| formula | symmetry | system | method | remark | substitution energy [eV] |
|---|---|---|---|---|---|
| Au2P3 | #12 | copper on the gold site (2-fold site), on 1 of 12 sublattice sites | revPBE+D3(BJ) | doubtful: it includes the strain energy of another functional's geometry | 0.25 |